With DFT (PBEsol), we obtain for Cr1 Ti2 Zn1 (P4/mmm) a K0 of 143 GPa.
With DFT (PBEsol), we obtain for Ti8Cd2CuAg (Pmm2) a K0 of 116 GPa.
Calculations on Mo9 Nb2 Ta1 (Immm) with r2SCAN meta-GGA yield a K0 of 252 GPa.
With HSE06 hybrid DFT, we obtain for Hg1 La4 Mg2 Sn1 (Pmmm) a K0 of 44 GPa.
With DFT (PBEsol), we obtain for Au3 Pd1 Sn6 (P3m1) a K0 of 86 GPa.
Calculations on Ge2 Ni1 Pt3 (Pmc21) with r2SCAN meta-GGA yield a K0 of 173 GPa.
With r2SCAN meta-GGA, we obtain for Co6 Ge3 Mn1 V2 (Immm) a K0 of 210 GPa.
Calculations on As4 Ba1 Cd2 Cs4 Sr1 (I-42m) with DFT (PBEsol) yield a K0 of 22 GPa.
With HSE06+D3, we obtain for Cl1 H2 Hg1 N1 (Pmma) a K0 of 35 GPa.
Calculations on Ag1 P1 S1 (Pnma) with SevenNet-0 (machine-learned potential) yield a K0 of 36 GPa.
With PET-OMat-S (machine-learned potential), we obtain for Ti4TlIn3Sn4 (Cm) a K0 of 77 GPa.
With PET-MAD-S 1.6 (machine-learned potential), we obtain for Ag4 Al3 (R3) a K0 of 89 GPa.
With DFT (PBEsol), we obtain for Mg2 S1 Se4 Zn3 (R3m) a K0 of 59 GPa.
With SevenNet-l3i5 (machine-learned potential), we obtain for Bi2 Na1 O6 Ru1 (P21/c) (remark: not the ground state) a K0 of 56 GPa.
With PET-MAD-S 1.6 (machine-learned potential), we obtain for Al7 As2 P4 Sb1 (P1) a K0 of 70 GPa.
Calculations on Pd1 V1 (P4/mmm) with SevenNet-l3i5 (machine-learned potential) yield a K0 of 194 GPa.